DFT results

Compound & Symmetry & System & Functional & Remark & Fermi velocity averaged over the Fermi surface [10⁵ m/s] \\
\hline
cubic intermetallic CuLi & Pm-3m, #221 & - & GGA-PBEsol & doubtful & 9.143 \\
ZrPd2 & I4/mmm & on the lattice of TiPd2 & r²SCAN & doubtful & 4.148 \\
CaLuGaSi & Amm2 & on the lattice of CaLaGaSi & GGA-PBEsol & doubtful & 3.067 \\
tetragonal intermetallic MgTiPdIn & P4mm, #99 & - & vdW-DF & doubtful & 2.735 \\
CaRhP & P-6m2 & - & MS2 & - & 4.830 \\
trigonal intermetallic AuCuAg & P3m1, #156 & - & HSE & doubtful & 12.87 \\
tetragonal intermetallic SrCa2Ga & P4/mmm, #123 & - & DFT-LDA & doubtful & 3.236 \\
orthorhombic intermetallic In2CuAu & Amm2, #38 & - & HSE & doubtful & 10.53 \\
orthorhombic intermetallic NbTaAl2 & Cmmm, #65 & - & GGA-PBEsol & doubtful & 4.680 \\
GeSb & Fm-3m & on the lattice of AuSb & DFT-LDA & doubtful & 15.00 \\
AuInPd2 & P4/mmm & - & r²SCAN & doubtful & 8.477 \\
hexagonal elemental rhodium (Rh) & P63/mmc, #194 & - & MS2 & doubtful & 4.289 \\
tetragonal intermetallic Mg2PtSn & P4/mmm, #123 & - & r²SCAN+SOC & doubtful & 7.979 \\
Nb2PtPd & P4/mmm & - & GGA-PBEsol & doubtful & 5.170 \\
1T-SiTe2 & P-3m1 & +1% uniaxial strain along [11-20] & r²SCAN & - & 5.085 \\
AgAl3 & Pmmm & - & MS2 & doubtful & 11.68 \\